Simulation summary

With harmonic transition-state theory on RPBE//rev-vdW-DF2, we obtain for the reaction Mo((CH3)3CN)2(N(CH3)2)2* → Mo(CH3C(CH2)(CH3)N)((CH3)3CN)(N(CH3)2)2* + H* on Mo(110) a log10 of the forward rate coefficient in s⁻¹ at 200 °C of 4.1, a log10 of the forward rate coefficient in s⁻¹ at 300 °C of 5.6, a log10 of the forward rate coefficient in s⁻¹ at 400 °C of 6.7, a log10 of the reverse rate constant in s⁻¹ at 300 °C, per site at unit coverages of 4.1 and a log10 of the reaction probability per incident gas molecule at 300 °C of -14.0.